Compound, Space group, Functional, Excess enthalpy over a mechanical mixture of C2 Tl2HgSnS4 and C2 Tl2ZnSnS4 [meV atom⁻¹]
HgS8Sn2Tl4Zn, "P2, no. 3", DFT-HSE06, 8.550